Li2ReBr6 (space group #148) | HSE (remark: not the ground state) | calculated E_gap: 2.6 eV
CuInSTe (space group I212121) | HSE | calculated E_gap: 0.8 eV